DFT results

Compound & Symmetry & Method & Remark & Result \\
\hline
HgMg$_2$STe$_2$ & P3m1 & PBE & - & arithmetic mean of the Voigt and Reuss shear moduli 13.96 GPa; VRH Young's modulus 37.37 GPa; stiffness matrix element C11 60.59 GPa; stiffness matrix element C12 28.67 GPa; stiffness matrix element C13 25.43 GPa \\
Na$_2$V$_3$Cl$_8$ & R-3m & SevenNet-0 (machine-learned potential) & not the ground state & arithmetic mean of the Voigt and Reuss shear moduli 7.35 GPa; VRH Young's modulus 19.84 GPa; stiffness matrix element C11 36.57 GPa; stiffness matrix element C12 17.96 GPa; stiffness matrix element C13 13.22 GPa; stiffness matrix element C33 36.50 GPa \\